Simulation summary

| Crystal | Case | Theory | Remark | log10 of the forward rate constant (s⁻¹) from the ZPE-corrected barrier at 125 °C | log10 of the forward rate constant (s⁻¹) from the ZPE-corrected barrier at 400 °C |
|---|---|---|---|---|---|
| O vacancy near the interface of SiO<sub>2</sub> on both polar faces of 4H-SiC | 5.2 Å into the amorphous SiO2 from interface 1, the Si face, (0001), of 4H-SiC against SiO2, total charge +1, reaction: Si-H-Si → Si-Si + H on a nearby anion | HISS + transition-state theory with a kT/h prefactor | one path at one site in one model; not checked against measurements | -20.3 | -6.5 |
| germanium dangling bond with three oxygen neighbors close to the interface of nitrided GeO<sub>2</sub> with Ge(001) | 5.1 Å into the amorphous GeO2 from interface 1, total charge 0, reaction: Ge• + HF → Ge-F + H | HISS + transition-state theory with a kT/h prefactor | one path at one site in one model; the released atom ends up bonded, not free; an end point may not be fully relaxed; more than one step, with one saddle converged; not checked against measurements | -7.6 | 1.0 |